Computed values

At the DFT-PBEsol level, Zn substituting for Mg in Ca2Mg3Pd in R-3m (8.33% Zn) shows a DOS within ~0.4 eV of EF of 0.629 states/eV per atom.